DFT results

According to r2SCAN meta-GGA, Hf2ZrFe4As4 (Pm) has a d_NN(Fe–As) of 2.44 Å, a d_NN(Hf–As) of 2.62 Å and a d_NN(Zr–As) of 2.74 Å.

According to r2SCAN meta-GGA, CsH3P2O7·H2O (P-1) has an electron DOS mass m_de of 0.51 mₑ, a conduction-band effective DOS at room temperature of 9e+18 cm⁻³, an energy separation between the two lowest conduction bands of 1.97 eV, an effective mass of holes of 19 mₑ, an effective hole mass for density of states calculations of 16 mₑ and a N_V (300 K) of 1.7e+21 cm⁻³.